Computed values

Crystal  Symmetry  Theory  Result
Y2GeSb  Cmcm  r²SCAN+rVV10  states at the Fermi level per eV per atom of its element (Y 4d) 0.43; states at the Fermi level per eV per atom of its element (Ge 4s) 0.004; states at the Fermi level per eV per atom of its element (Ge 4p) 0.30; states at the Fermi level per eV per atom of its element (Sb 5s) 0.001; states at the Fermi level per eV per atom of its element (Sb 5p) 0.11
LaInGe  Cmcm  r2SCAN  states at the Fermi level per eV per atom of its element (La 5d) 0.35; states at the Fermi level per eV per atom of its element (La 4f) 0.088; states at the Fermi level per eV per atom of its element (In 5s) 0.059; states at the Fermi level per eV per atom of its element (In 5p) 0.11; states at the Fermi level per eV per atom of its element (Ge 4s) 0.020; states at the Fermi level per eV per atom of its element (Ge 4p) 0.40
BaMg3Au  P21/m  r2SCAN  states at the Fermi level per eV per atom of its element (Ba 5d) 0.80; states at the Fermi level per eV per atom of its element (Au 5d) 0.037
NbRhP  P-62m  r2SCAN  states at the Fermi level per eV per atom of its element (Nb 4d) 0.91; states at the Fermi level per eV per atom of its element (Rh 4d) 0.30; states at the Fermi level per eV per atom of its element (P 3p) 0.062
Y2Au6Zn  P-3m1  r2SCAN  states at the Fermi level per eV per atom of its element (Y 4d) 0.69; states at the Fermi level per eV per atom of its element (Au 5d) 0.059; states at the Fermi level per eV per atom of its element (Zn 3d) 0.007
CaLaPtAg  Amm2  r2SCAN  states at the Fermi level per eV per atom of its element (Ca 3d) 0.45; states at the Fermi level per eV per atom of its element (La 5d) 1.10; states at the Fermi level per eV per atom of its element (La 4f) 0.11; states at the Fermi level per eV per atom of its element (Pt 5d) 0.11; states at the Fermi level per eV per atom of its element (Ag 4d) 0.033
BaAgAl  P21/c  r2SCAN  states at the Fermi level per eV per atom of its element (Ba 5d) 0.39; states at the Fermi level per eV per atom of its element (Ag 4d) 0.035; states at the Fermi level per eV per atom of its element (Al 3p) 0.51
SrNi6Zn6  Immm  r2SCAN  states at the Fermi level per eV per atom of its element (Sr 4d) 0.44; states at the Fermi level per eV per atom of its element (Ni 3d) 0.65; states at the Fermi level per eV per atom of its element (Zn 3d) 0.011